At the ωB97X-D3(BJ) level, the gas-phase abstraction NbH3Cp2 + Cl → NbH2Cp2 + HCl shows a distance between the newly bonded Cl and H atoms in the second product of 1.28 Å, a Mayer bond index for the Cl-H bond formed in the second product of 0.99 and a Hirshfeld charge on Cl in the second product of -0.13 e.